formula  symmetry  case  observed  method  remark  result
Mo6SiAs  Pm-3  -  -  r2SCAN  -  density of states within about 0.2 eV of the Fermi level 0.473 states/eV per atom
Hf2ZrC3 (hafnium zirconium carbide)  P-3m1, no. 164  -  -  PBE  -  density of states within about 0.2 eV of the Fermi level 0.142 states/eV per atom
TiAs (titanium arsenide)  Fm-3m, no. 225  biaxially strained by -1.5% in the (001) plane  -  LDA  -  density of states within about 0.2 eV of the Fermi level 0.773 states/eV per atom; mean Fermi velocity 4.350 10⁵ m/s
SnReS4 (tin rhenium sulfide)  P2/m, no. 10  same cell size and shape as SnReSe4  -  PBE  -  density of states within about 0.2 eV of the Fermi level 0.528 states/eV per atom; spin polarisation near the Fermi level 49.28 %; largest spin moment on one atom 1.086 μB
Zr4CSb4  I4/mmm, no. 139  -  -  LDA  -  density of states within about 0.2 eV of the Fermi level 0.813 states/eV per atom
InLiO (indium lithium oxide)  P4/mmm, no. 123  -  -  MS2  doubtful  density of states within about 0.2 eV of the Fermi level 0.146 states/eV per atom
GaAlNAs  Pmm2  on the lattice of GaAlNP  -  LDA  -  density of states within about 0.2 eV of the Fermi level 0.145 states/eV per atom
WSeTe  -  two-dimensional structure, +6% uniaxial strain along the shortest lattice vector  -  PBE  doubtful  density of states within about 0.2 eV of the Fermi level 0.123 states/eV per atom
PdNiTe4  P2/m  -  -  LDA  -  density of states within about 0.2 eV of the Fermi level 0.485 states/eV per atom
MoPtSe2Te2  P3m1, no. 156  -  -  PBE  -  density of states within about 0.2 eV of the Fermi level 0.467 states/eV per atom
NiCuSi2 (nickel copper silicide)  Pmn21, no. 31  -  -  LDA  -  density of states within about 0.2 eV of the Fermi level 0.397 states/eV per atom
NbMoS4 (niobium molybdenum sulfide)  P-6m2, no. 187  -  -  rVV10  -  density of states within about 0.2 eV of the Fermi level 0.462 states/eV per atom; shear modulus (Hill average) 28.30 GPa; Young's modulus (Hill average) 72.58 GPa; elastic constant C11 183.0 GPa; elastic constant C12 59.58 GPa; elastic constant C13 11.67 GPa
ZrBr3 (zirconium bromide)  P63/mcm, no. 193  biaxially strained by +1.6% in the (11-20) plane  -  r2SCAN+D3(BJ)  doubtful  density of states within about 0.2 eV of the Fermi level 0.312 states/eV per atom
B2 ZnY  -  -  -  PBEsol  -  density of states within about 0.2 eV of the Fermi level 1.131 states/eV per atom; mean Fermi velocity 3.028 10⁵ m/s
TiCu  P4/nmm  -1.5% biaxial strain in the (001) plane  -  PBE  -  density of states within about 0.2 eV of the Fermi level 0.617 states/eV per atom; mean Fermi velocity 3.801 10⁵ m/s; energy relative to the unstrained cell 3.721 meV/atom; mean in-plane stress, positive in tension -2.334 GPa
Rh3Ge2Se2  R-3m, no. 166  -  -  SCAN  -  density of states within about 0.2 eV of the Fermi level 0.360 states/eV per atom
Ti2SiGe3  C2  +1% uniaxial strain along [001], other dimensions held  -  SCAN  -  density of states within about 0.2 eV of the Fermi level 0.351 states/eV per atom
GeSi3C3Sn  Pmm2, no. 25  under uniaxial strain of +1.5% in the [100] direction  -  TPSS  -  density of states within about 0.2 eV of the Fermi level 0.147 states/eV per atom
VPbNAs  P3m1, no. 156  -  -  LDA  -  density of states within about 0.2 eV of the Fermi level 0.645 states/eV per atom; mean Fermi velocity 4.749 10⁵ m/s; spin polarisation near the Fermi level 15.82 %; largest spin moment on one atom 0.828 μB
VMnCS  P3m1, no. 156  biaxially strained by +1.2% in the (0001) plane  -  PBEsol  -  density of states within about 0.2 eV of the Fermi level 0.680 states/eV per atom; spin polarisation near the Fermi level 5.70 %; largest spin moment on one atom 2.071 μB; energy relative to the unstrained cell 2.905 meV/atom; mean in-plane stress, positive in tension 4.247 GPa
B2 AlRu  Pm-3m, no. 221  12 GPa  -  SCAN  -  density of states within about 0.2 eV of the Fermi level 0.707 states/eV per atom; mean Fermi velocity 6.155 10⁵ m/s
Co-Cu-Sn compound CoCuSn2  P-6m2, no. 187  under uniaxial strain of -3% in the [11-20] direction  -  PBEsol  -  density of states within about 0.2 eV of the Fermi level 0.766 states/eV per atom
HfTe2 (hafnium telluride)  P-3m1, no. 164  (0001) in-plane biaxial strain of +2%, no out-of-plane cell relaxation  -  LDA  -  density of states within about 0.2 eV of the Fermi level 0.281 states/eV per atom; mean Fermi velocity 4.529 10⁵ m/s
L12 FeNi3  Pm-3m, no. 221  -  ordered moment = 2.99 μB (Cu3Au type, for Fe, ordered state)  AM05  -  density of states within about 0.2 eV of the Fermi level 0.763 states/eV per atom; mean Fermi velocity 2.839 10⁵ m/s; spin polarisation near the Fermi level -57.38 %; largest spin moment on one atom 2.804 μB
umangite (Cu3Se2)  -  (001) in-plane biaxial strain of +2.25%, no out-of-plane cell relaxation  -  PBEsol  -  density of states within about 0.2 eV of the Fermi level 0.846 states/eV per atom; mean in-plane stress, positive in tension 3.525 GPa
WN  P63/mmc  -  WN (phase not stated): Young's modulus = 390 GPa (single crystal)  PBE  -  density of states within about 0.2 eV of the Fermi level 0.407 states/eV per atom; mean Fermi velocity 7.951 10⁵ m/s; shear modulus (Hill average) 233.3 GPa; Young's modulus (Hill average) 581.5 GPa; energy relative to the wurtzite structure -104.3 meV/atom
MoTaS3Se  P3m1, no. 156  -  -  LDA  -  density of states within about 0.2 eV of the Fermi level 0.432 states/eV per atom
1T-TaS2  P-3m1  at 8 GPa  -  r2SCAN+rVV10  -  density of states within about 0.2 eV of the Fermi level 0.431 states/eV per atom; mean Fermi velocity 6.037 10⁵ m/s
TiCrN2  R-3m  -  -  r2SCAN+rVV10  doubtful  density of states within about 0.2 eV of the Fermi level 0.255 states/eV per atom; mean Fermi velocity 4.867 10⁵ m/s; spin polarisation near the Fermi level -74.43 %; largest spin moment on one atom 2.570 μB
Nb-V-W-Mo compound Nb2V2WMo  C2/m, no. 12  same cell size and shape as Zr2V2WMo  -  r2SCAN  -  density of states within about 0.2 eV of the Fermi level 0.478 states/eV per atom
HfNi2Si2 (hafnium nickel silicide)  I4/mmm, no. 139  biaxially strained by +3% in the (100) plane  -  PBEsol  -  density of states within about 0.2 eV of the Fermi level 0.565 states/eV per atom; energy relative to the unstrained cell 19.46 meV/atom; mean in-plane stress, positive in tension 7.580 GPa
InTi2N MAX phase  -  -  -  PBEsol  -  density of states within about 0.2 eV of the Fermi level 0.549 states/eV per atom